DFT results

r2SCAN+D3(BJ) predicts that La2Y2TeSe3At4 [Cm] has an orientationally averaged effective hole mass (harmonic average) of 0.618 m_e, a maximum phonon frequency at Γ (simulation cell) of 189.7 cm⁻¹ and a ΔE$_{mix}$ vs. Cm La$_4$TeSe$_3$At$_4$ and Cm Y$_4$TeSe$_3$At$_4$ of 10.71 meV/atom.
r2SCAN predicts that RbKSb₂S₄ [C2, #5] has an orientationally averaged effective hole mass (harmonic average) of 1.144 m_e.
PBEsol predicts that Ca$_2$MgBiAs [Cmc2$_1$] has an orientationally averaged effective hole mass (harmonic average) of 0.214 m_e, a Voigt–Reuss–Hill shear modulus of 26.77 GPa, an E$_{Hill}$ of 65.90 GPa, an isotropic Poisson ratio (VRH) of 0.231 and a v$_L$ (polycrystal) of 4.005 km/s.
r2SCAN+SOC predicts that Sr$_2$YAgTe$_4$ [P2/m] has an orientationally averaged effective hole mass (harmonic average) of 0.456 m_e.
rSCAN predicts that Al2AsSb [P-4m2] has an orientationally averaged effective hole mass (harmonic average) of 0.220 m_e.
PBEsol gives CaGeF$_6$ [Fm-3m] (remark: doubtful) an orientationally averaged effective hole mass (harmonic average) of 4.454 m_e.
r2SCAN-L gives Au3AsS4 [Pmn21] (remark: doubtful: the gap is so narrow that the bands may be inverted) an orientationally averaged effective hole mass (harmonic average) of 0.436 m_e.
PBEsol predicts that In$_2$OTe$_2$ [I4$_1$md] (remark: doubtful) has an orientationally averaged effective hole mass (harmonic average) of 0.175 m_e.
PBEsol+D3(BJ) predicts that CsNaZnO$_2$ [C2/c] has an orientationally averaged effective hole mass (harmonic average) of 1.421 m_e.
r2SCAN predicts that GaSb4As5 [Cm] (remark: doubtful) has an orientationally averaged effective hole mass (harmonic average) of 0.701 m_e.
PBEsol predicts that Ba$_2$CaTa$_2$O$_8$ [R-3m] (remark: doubtful) has an orientationally averaged effective hole mass (harmonic average) of 2.842 m_e.
GLLB-SC gives MgZn$_2$S$_2$Te [P3m1] an orientationally averaged effective hole mass (harmonic average) of 0.314 m_e.